r²SCAN predicts that Y6Rh2Au in Immm has a μ$_{0M}$ of 0.020 T and a spin polarization at E$_{F}$ of -6 %.